With DFT (PBEsol), we obtain for B1 AlN (at 3 GPa) an electron effective mass of 0.39 electron masses. Experiment gives Ag (Fm-3m) a shear modulus of 27 GPa (approximate), a Young's modulus of 83 GPa (bulk reference value), a C11 of 124 GPa (single crystal, 300 K), a C12 of 89.7 GPa (single crystal, 293 K, isothermal), a C44 of 46 GPa (single crystal, 300 K) and a Poisson's ratio of 0.37 (fcc, annealed). Calculations on fcc Ag with PET-OMAD-S (machine-learned potential) yield a shear modulus (Hill average) of 40.62 GPa, a Young's modulus (Hill average) of 108.8 GPa, an elastic constant C11 of 148.2 GPa, an elastic constant C12 of 94.58 GPa, an elastic constant C44 of 53.70 GPa and a Poisson's ratio (Hill average) of 0.339.